DFT results

clean Cu(111), surface Cu atom (bonded to 9 Cu, and to F of the adsorbate; level with the adsorbate-free surface's top heavy atom; one of 3 alike) beside adsorbed atomic F, adsorbed at an areal density of 1.14/nm² by RPBE ΔSCF on r²SCAN+rVV10 geometries (remark: its lab check passed, but had no case like this) → Cu 2p3/2 core-level binding energy relative to EF (calibrated against one experimental peak) 932.34 eV, Cu 2p3/2 chemical shift referenced to the substrate's own Cu 2p3/2 line -0.47 eV